Simulation summary

1. Al3Ca2GaMg10 in C2: BEEF-vdW density of states within about 0.4 eV of the Fermi energy 0.372 states/eV per atom
2. Ge2LuO8Ta in I-4, neutral missing germanium atom (site 1 of 2), 24-atom simulation cell: r²SCAN theoretical occupied-unoccupied gap 1.251 eV